Computed values

## bare Mo(110), tricarbonyl(trimethylenemethane)ruthenium adsorbed on a full inhibitor layer of butylphosphonic acid (bound by BuPO3H2 → PC4H10O3* + ½ H2; 5.9 per nm²), less one molecule per cell,, 1.54 nm² cell
r2SCAN+rVV10 results
remark: not checked against measurements; the reference layer relaxed to a lower form
molecular adsorption energy (negative if bound): -0.40 eV